DFT results

rev-vdW-DF2 gives SnGeSSe (P2_1/m) an enthalpy of formation of -0.42 eV/atom. MACE-MPA-0 (machine-learned potential) predicts that CoNi4Al5 (Cmmm) has an enthalpy of formation of -0.65 eV/atom. PET-OMAD-S (machine-learned potential) gives WPt3 (I4/mmm) an enthalpy of formation of -0.26 eV/atom. DFT-r2SCAN gives ZrSiC2 (P3m1) (remark: doubtful: it includes the strain energy of another functional's geometry) an enthalpy of formation of -0.17 eV/atom.